Simulation summary

At the DD-r2SCANH with spin-orbit coupling level, SrScAlTiO6 (R3) shows a calculated band gap of 5.89 eV.
At the r2SCANh level, Li21Mg6Mn5N20 (P1) shows a calculated band gap of 0.44 eV.